RbBaDyBr6 [P-31c, No. 163] by HSE06 hybrid DFT (remark: 4f levels left out) -> theoretical least direct gap 5.78 eV
Ba2La2MgTi3O12 [P-3, No. 147] by HSE06 hybrid DFT -> theoretical least direct gap 3.47 eV, theoretical band gap with spin-orbit coupling 3.44 eV
Zn4OF6 [P63mc] by HSE06 hybrid DFT -> theoretical least direct gap 4.43 eV, theoretical band gap with spin-orbit coupling 4.43 eV
MgGa2S4 [R-3m] by HSE06 hybrid DFT -> theoretical least direct gap 2.29 eV, theoretical band gap with spin-orbit coupling 2.26 eV